Simulation summary

When the etch step (*O)SiF3 + CH3F(g) → *OCH3 + SiF4(g) (CH3F breaking the last Si-O back bond; once the site has reacted with 1 HF) on hydroxylated α-quartz SiO2(0001) (9.7 geminal silanols/nm²) (simulation cell of 1.44 nm²) is calculated with r²SCAN+rVV10 (remark: other bonds change too), the highest occupied level of the slab (after the step, with any gaseous product gone, relative to vacuum) is -7.72 eV, the lowest unoccupied level of the slab (after the step, with any gaseous product gone, relative to vacuum) is -1.64 eV and the change in the cell's outward dipole (after the step, with any gaseous product gone, from the surface before the step) is 0.23 e Å.